First-principles data

At the GGA-PBE level, GaAlSbAs [Pm] (1 + 1 superlattice) (remark: doubtful: the gap is so narrow that the bands may be crossed or inverted) shows a computed band-gap energy of 0.13 eV.
At the r²SCAN+rVV10 level, a sheet of GeBi2SeTe3 (two layers, turned 180°, Se over Bi) (remark: doubtful: so small a gap may close between the k-points) shows a computed band-gap energy of 0.02 eV.
According to HSE06@PBE, BaSrHf2O6 [P4/mmm] has a computed band-gap energy of 5.43 eV.
According to GLLB-SC, a freestanding sheet of Zn2PI has a computed band-gap energy of 2.32 eV.
At the HSE06 level, a sheet of BiSbSe2Te (two layers, parallel, Se over Bi) shows a computed band-gap energy of 1.17 eV.
At the GGA-PBEsol level, RbNaLi2Se4 [P-3m1] (superlattice with 2/2 periodicity) shows a computed band-gap energy of 0.54 eV.
According to AM05, Sn2GeSiO8 [I-4] has a computed band-gap energy of 1.41 eV.
According to HSE06@PBE, GaSbSe3 [Cc] has a computed band-gap energy of 1.67 eV.
At the r²SCAN+D3(BJ) level, Al2AsPS4Se4 [P-4] (superlattice with 2/2 periodicity) shows a computed band-gap energy of 1.54 eV.
According to HSE06@PBE, a freestanding sheet of ordered In0.5Ga0.5Te (double layer, 180° relative rotation, Te facing a hollow of the other layer) has a computed band-gap energy of 1.27 eV.
According to PBE0@PBE, ordered In0.5Al0.5N [P3m1] has a computed band-gap energy of 2.79 eV. As measured, In0.5Al0.5N (alloy, wurtzite, P63mc) has an optical gap of 2.56 eV (film, sputtered on sapphire, degenerate n-type 10^20-10^21 cm-3, Burstein-Moss shifted).
At the revPBE level, rutile GeO2 shows a computed band-gap energy of 1.75 eV. In experiments on it, the band gap is 4.68 eV (rutile).
At the LAK level, CsLuSe2 [R-3m] shows a computed band-gap energy of 2.37 eV.
At the HSE06@PBE level, Mg2Zn2SSe2Te [Fmm2] (1 + 1 superlattice) shows a computed band-gap energy of 2.54 eV.
At the PBE+D3(BJ) level, a sheet of SnS2 (two layers, parallel, S over S) shows a computed band-gap energy of 1.49 eV.
According to r²SCAN, ordered PtGe0.5Si0.5 [Pmc21] has a computed band-gap energy of 0.00 eV.